Computed values

## c-Zr3N4, Mn-on-Zr substitution, 1 in 12
r²SCAN results
substitution energy: 4.79 eV

## Mn3Fe8Si5 in Pm-3m, neutral Si-on-Fe antisite, 32-atom cell
PBEsol results
density of states within about 0.4 eV of the Fermi level: 0.652 states/eV per atom
spin polarisation near the Fermi level: 76.40 %
net spin moment of the cell: 20 μB
largest spin moment on one atom: 2.526 μB